We ran r²SCAN+rVV10 on Ni$_{2}$GeSe$_{3}$ (P-3m1, no. 164) and found that its mean atomic volume is 17.5 Å³ per atom.
We ran r²SCAN on BaAu2Al3 (Cmcm) and found that its mean atomic volume is 21.5 Å³ per atom.
When Rb3La3PaSe8 (R-3m) is calculated with r²SCAN+rVV10, the mean atomic volume is 35.4 Å³ per atom.
We ran r²SCAN on Ca$_{3}$Cu$_{2}$Zn$_{9}$ (Immm, no. 71) and found that its mean atomic volume is 17.6 Å³ per atom.
When SrBiFeO$_{4}$ (P2$_{1}$/m, no. 11) is calculated with r²SCAN+U, the mean atomic volume is 16.9 Å³ per atom.
When BaBi$_{2}$Sb (C2/m, no. 12) is calculated with r²SCAN+rVV10, the mean atomic volume is 34.9 Å³ per atom.
We ran r²SCAN on Zr$_{3}$Fe$_{4}$Si$_{4}$ (Immm, no. 71) and found that its mean atomic volume is 14.7 Å³ per atom.
We ran r²SCAN+rVV10 on C$_{12}$H$_{24}$Br$_{8}$Fe$_{3}$N$_{24}$ (P-3, no. 147) and found that its mean atomic volume is 12.8 Å³ per atom.
When Ag8In2Ga (C2/m) is calculated with r²SCAN, the mean atomic volume is 18.0 Å³ per atom.
We ran r²SCAN on NbRhGe (F-43m, no. 216) and found that its mean atomic volume is 17.5 Å³ per atom.
When CeRuS$_{3}$ (Pnma, no. 62) is calculated with r²SCAN, the mean atomic volume is 18.6 Å³ per atom.
When La$_{2}$Zn$_{3}$ (Fdd2, no. 43) is calculated with r²SCAN, the mean atomic volume is 23.8 Å³ per atom.